DFT results

According to r2SCAN+rVV10, a surface Ti atom (bonded to 7 Si, and to F of the adsorbate; level with the adsorbate-free surface's top heavy atom) beside intact adsorbed SiF4 on clean (001)-oriented C54 TiSi2 surface (adsorbate coverage of 0.64 per nm²) (remark: the thin slab distorts; the surface is metastable, as it has a lower form; a bond of the surface opens) has a smallest bonded Ti–Si distance of 2.58 angstrom, a length of the longest titanium–silicon bond of 2.88 angstrom and a Ti(surface)-F(adsorbate) bond distance of 2.02 angstrom.